Al2S2Se (I41md) was studied in PBEsol, where its average ε_∞ equals 4.919, its polarization-averaged long-wavelength refractive index equals 2.218 and its birefringence Δn (n_e − n_o) equals -0.057.
magnesium aluminum indium selenide (Mg2AlIn3Se8) (R-3m) was studied in r2SCAN+D3(BJ), where its average ε_∞ equals 6.708 and its polarization-averaged long-wavelength refractive index equals 2.590.
Within r2SCAN+D3(BJ)-ATM, BiSbOSe2 (Cmc21) (remark: doubtful) is found to have an average ε_∞ of 13.78 and a polarization-averaged long-wavelength refractive index of 3.712.
potassium indium chloride (KInCl3) (R3) (+1% biaxial strain in the (0001) plane) was studied in AK13, where its average ε_∞ equals 2.717 and its polarization-averaged long-wavelength refractive index equals 1.648.